Simulation summary

Compound	Space group	Case	Method	Result
Ho2MgTe4	Fd-3m, no. 227	H at an interstitial site	r2SCAN+rVV10, against HSE06's band edges	defect formation energy of interstitial hydrogen in the +1 charge state for EF at the top of the valence band 1.01 eV
In4GeSe4	Pa-3, no. 205	H at an interstitial site	r2SCAN, against HSE06's band edges	defect formation energy of interstitial hydrogen in the +1 charge state for EF at the top of the valence band 0.21 eV
Cs2Mg3SnP4	Cm, no. 8	H at an interstitial site	r2SCAN, against HSE06's band edges	defect formation energy of interstitial hydrogen in the +1 charge state for EF at the top of the valence band 0.09 eV
stannite Cu2HgSnTe4	-	H at an interstitial site	r2SCAN, against HSE06's band edges	defect formation energy of interstitial hydrogen in the +1 charge state for EF at the top of the valence band 1.32 eV
tetragonal LaBiOS2	-	H at an interstitial site	r2SCAN+rVV10, against HSE06's band edges	defect formation energy of interstitial hydrogen in the +1 charge state for EF at the top of the valence band -0.63 eV
Cu2In2SeS3	C2	interstitial H	r2SCAN, against HSE06's band edges	defect formation energy of interstitial hydrogen in the +1 charge state for EF at the top of the valence band 0.84 eV
Cu2CdSnSe3S	Cm, no. 8	H at an interstitial site	r2SCAN, against HSE06's band edges	defect formation energy of interstitial hydrogen in the +1 charge state for EF at the top of the valence band 0.93 eV
In4GeS4	Pa-3, no. 205	H at an interstitial site	r2SCAN, against HSE06's band edges	defect formation energy of interstitial hydrogen in the +1 charge state for EF at the top of the valence band -0.32 eV
Lu2MgS4 thiospinel	-	H at an interstitial site	the study of a defect (r2SCAN+rVV10, against HSE06's band edges)	defect formation energy of interstitial hydrogen in the +1 charge state for EF at the top of the valence band 0.00 eV; formation energy of the defect with the Fermi level at mid-gap, under growth conditions that favour it 1.43 eV
Bi2O2Te	I4/mmm	interstitial H	r2SCAN, against HSE06's band edges	defect formation energy of interstitial hydrogen in the +1 charge state for EF at the top of the valence band 0.99 eV
Ag2GeO3	P2_12_12_1, no. 19	H at an interstitial site	r2SCAN, against HSE06's band edges	defect formation energy of interstitial hydrogen in the +1 charge state for EF at the top of the valence band -0.67 eV
MgHg2S3	Imm2, no. 44	H at an interstitial site	r2SCAN+rVV10, against HSE06's band edges	defect formation energy of interstitial hydrogen in the +1 charge state for EF at the top of the valence band -0.04 eV
half-Heusler ScAuSn	F-43m	interstitial H	r2SCAN, against HSE06's band edges	defect formation energy of interstitial hydrogen in the +1 charge state for EF at the top of the valence band 1.87 eV
Ag2SnSe3	Cc, no. 9	H at an interstitial site	r2SCAN+rVV10, against HSE06's band edges	defect formation energy of interstitial hydrogen in the +1 charge state for EF at the top of the valence band 0.63 eV
stannite-type Cu2HgSnSe4	-	H at an interstitial site	r2SCAN, against HSE06's band edges	defect formation energy of interstitial hydrogen in the +1 charge state for EF at the top of the valence band 1.06 eV
MgHg2CdSe4	I-42m, no. 121	H at an interstitial site	r2SCAN+rVV10, against HSE06's band edges	defect formation energy of interstitial hydrogen in the +1 charge state for EF at the top of the valence band 0.40 eV